* unsupported 6-cation-layer ZrO₂ (001) slab cleaved from the tetragonal P42/nmc phase, indexed on a 3.6 × 3.6 × 5.2 Å cell, with 4 H2O taken up on each face per 26 Å² cell: LDA on r2SCAN+rVV10 geometries (remark: not checked against measurements; it may have no barrier to the lower form; some molecules are loosely bound and turn easily; sensitive to the arrangement of H; only metastable) size of the vacuum-level shift from one face to the other 0.02 eV
* freestanding HfO₂ membrane with (001) faces and 6 cation layers, derived from the monoclinic P21/c polymorph, with 1 HCl taken up on each face per 26 Å² cell: r2SCAN on r2SCAN+rVV10 geometries (remark: not checked against measurements; sensitive to the arrangement of H) size of the vacuum-level shift from one face to the other 0.00 eV
* free-standing α-Al₂O₃(101̄0) thin film (corundum, R3̄c, 12 cation layers), indexed on a 4.8 × 4.8 × 13.0 Å cell, with 3 H2O taken up on each face per 62 Å² cell: LDA on r2SCAN+rVV10 geometries (remark: not checked against measurements; sensitive to the arrangement of H) size of the vacuum-level shift from one face to the other 0.00 eV
* vacuum-separated Hf₀.₅Zr₀.₅O₂ (010) slab containing 6 cation planes and constructed from the non-centrosymmetric orthorhombic structure (space group Pca2_1), polar axis c, Hf and Zr in alternate planes, with 2 HF taken up on each face per 27 Å² cell: r2SCAN on r2SCAN+rVV10 geometries (remark: not checked against measurements; sensitive to the arrangement of H) size of the vacuum-level shift from one face to the other 0.00 eV
* 10-cation-layer rutile (P42/mnm) TiO₂(001) slab in vacuum, 2×2 cell, with 8 H2O taken up on each face per 84 Å² cell: r2SCAN on r2SCAN+rVV10 geometries (remark: not checked against measurements; sensitive to the arrangement of H) size of the vacuum-level shift from one face to the other 0.02 eV
* unsupported (110) thin film of fluorite-structured CeO₂ (Fm-3m) with 8 cation layers, with 1 NH3 taken up on each face per 42 Å² cell: LDA on r2SCAN+rVV10 geometries (remark: not checked against measurements; sensitive to the arrangement of H) size of the vacuum-level shift from one face to the other 0.00 eV